Computed values

Within DFT-PBEsol, a (11-20) surface slab of B2Sc (roughly 11 angstroms thick) is found to have a lattice parameter a of 3.480 Å, a cell length b of 5.413 Å, a nearest-neighbor distance averaged over all atoms of 1.978 Å and an out-of-plane distance between the outermost atoms of 9.543 Å. Within DFT-PBE, Cr substituting for W in WSiC2 in P63mc (1 in 8) is found to have a lattice parameter a of 3.109 Å, a unit-cell edge length c of 11.16 Å, a ⟨d⟩ from the doped site to its 4 NNs of 2.000 Å and a change in average atomic volume of -0.860 %. InO3Sc in R32 was studied in DFT-PBE, where its lattice parameter a equals 5.465 Å, its unit-cell edge length c equals 14.66 Å, its density equals 5.457 g/cm³, its nearest-neighbor distance averaged over all atoms equals 2.118 Å and its average nearest-neighbor distance around In (CN = 6) equals 2.223 Å. Within DFT (LDA), Hf2TiSiO8 in I-4m2 is found to have a lattice parameter a of 6.605 Å, a unit-cell edge length c of 6.107 Å, a density of 6.993 g/cm³, a nearest-neighbor distance averaged over all atoms of 1.769 Å and an average nearest-neighbor distance around Ti (CN = 4) of 1.775 Å.